Computed values

* monoclinic Mo6TiTe6 (C2/m, #12): r2SCAN+rVV10 atomic volume 24.9 Å3/atom
* monoclinic SnFeSe2O6 (P21/c, #14): r2SCAN+U+rVV10 atomic volume 13.1 Å3/atom